Calculated properties

With HSE06, we obtain for CrAl₂F₉ in No. 164 a sizes of the largest moments within atomic spheres (Cr) of 2.42 μB. With r²SCAN, we obtain for K₃TmP₂O₈ in No. 11 an electron mass (at 11° from the normal to the ab plane) of 0.56 m_e and an electron mass (across that direction) of 0.53 m_e. Calculations on Sn₃Rh₄La₂Ca in No. 115 with r²SCAN yield a volume of 22.3 Å³/atom. Calculations on CaSn2As2 in R-3m with r2SCAN+rVV10 yield a states at the Fermi level of 0.060 per eV per atom. With r²SCAN, we obtain for Zn₄Y₂CaSi₄ in No. 71 a field gradient Vzz (Ca) of -0.77 ×10²¹ V/m², a field gradient's asymmetry (Ca) of 0.20, a quadrupole coupling size (Ca) of 0.762 MHz, a highest NQR line (Ca) of 0.163 MHz, a field gradient Vzz (Y) of -2.23 ×10²¹ V/m² and a field gradient's asymmetry (Y) of 0.65. With r²SCAN, we obtain for Ga₂InBaGe in No. 44 a nearest neighbours (Ga–Ge) of 2.56 Å, a nearest neighbours (Ga–Ga) of 2.72 Å, a nearest neighbours (In–Ga) of 2.77 Å and a nearest neighbours (Ba–Ga) of 3.49 Å. With r²SCAN, we obtain for Ba2HCl2F in P4/nmm a field gradient Vzz (H) of 0.00 ×10²¹ V/m², a field gradient Vzz (F) of 0.098 ×10²¹ V/m² and a field gradient's asymmetry (F) of 0.00. Calculations on ZnBiCa₂O₅ in No. 36 with HSE06 yield a calculated band gap of 0.93 eV. With r2SCAN+SOC, we obtain for C8H10N2O7S in P-1 a valence spin splitting of 0.00 meV, a valence spin splitting coefficient α of 0.00 eV Å, a conduction spin splitting of 0.00 meV and a conduction spin splitting coefficient α of 0.00 eV Å. Calculations on TiV2W in P4/mmm with r²SCAN yield an absorption of a small sphere in water (400 to 700 nm) of 12 μm²/μm³ and an absorption of a small sphere in water (700 to 1350 nm) of 5.2 μm²/μm³. With r2SCAN+rVV10, we obtain for NdRbTeSe in No. 160 (remark: 4f levels left out) a calculated band gap of 1.65 eV. With r²SCAN, we obtain for GaMoHf in No. 74 an interband ε2 (3 eV) of 15 and an interband ε2 (5 eV) of 8.3. With r²SCAN, we obtain for Ag₃MgSc₂ in No. 123 a reflectance (450 nm) of 46 %, a reflectance (550 nm) of 52 %, a reflectance (633 nm) of 54 % and a reflectance (650 nm) of 55 %. With r2SCAN+rVV10, we obtain for AgBiSBr2 in Cmcm a field gradient Vzz (Ag) of -12.2 ×10²¹ V/m², a field gradient's asymmetry (Ag) of 0.19, a field gradient Vzz (Bi) of 36.2 ×10²¹ V/m², a field gradient's asymmetry (Bi) of 0.25, a quadrupole coupling size (Bi) of 369 MHz and a highest NQR line (Bi) of 61.2 MHz. With r2SCAN+rVV10, we obtain for SnN₂H₆F₄ in No. 14 a volume of 9.0 Å³/atom. With r2SCAN+rVV10 shifted to the HSE06 gap, we obtain for C12H13N2O8V in P-1 an onset of direct absorption at 1 per μm of 4.46 eV, a calculated onset above band gap of 0.07 eV, an onset of direct absorption at 10 per μm of 4.91 eV, a direct absorption at 589 nm of 0.00 per μm and an efficiency of an ideal solar cell 0.5 μm thick by direct absorption of 0.0 %.